a-InGaZnO4 cooled at a rate of 3 × 10¹² K/s, O atom (bonded to 2 In and 2 Zn at 2.04 to 2.17 Å), defect-free, quenched sample 5 by LAK on r²SCAN geometries (remark: such values missed their lab check; a learned potential made the glass) => ¹⁷O C_Q 3.10 MHz